Simulation summary

Within r²SCAN, Ti at the (10-11)[1-210] symmetric tilt grain boundary in hcp Ru (substitutional at Ru site, 2.53 solute atoms/nm²) is found to have a minimum Ti-Ru distance of 2.63 Å, a Q_Bader of solute Ti of 1.46 e and a change in grain boundary normal expansion with respect to the clean boundary of 0.03 Å.